First-principles data

Ga1 Hf4 P1 [I422] by r2SCAN+D3(BJ) => volume 18.3 Å^3/atom